First-principles data

compound, space group, system, method, result
GeRuW, F-43m, -, HSE06 hybrid DFT, theoretical lowest direct bandgap 1.21 eV; mass per unit volume 11.94 g/cm3; E_hull (compound itself excluded from the hull) 184 meV atom⁻¹
(110)-oriented AlNiTa surface, F-43m, spin-restricted, r2SCAN meta-GGA, vacuum work function 4.35 eV